| compound | space group | system | functional | remark | hole mass (harmonic mean over directions) [m_e] |
|---|---|---|---|---|---|
| KTaO3 | Pm-3m | +1.6% biaxial strain in the (111) plane | DFT (PBEsol) | doubtful | 1.490 |